Computed values

r2SCAN+rVV10 shifted to the HSE06 gap run on Cs2KAgO2 (space group Pnnm) finished: refractive index at 589 nm (along a) = 1.99, refractive index at 589 nm (along b) = 2.03, refractive index at 589 nm (along c) = 2.00
r2SCAN meta-GGA run on Ti10C9 (space group C2/c, #15) finished: elastic constant (C44) = 184 GPa, elastic constant (C55) = 187 GPa, elastic constant (C66) = 185 GPa, elastic constant (C15) = -0.4 GPa, elastic constant (C25) = -4.6 GPa, elastic constant (C35) = 6.6 GPa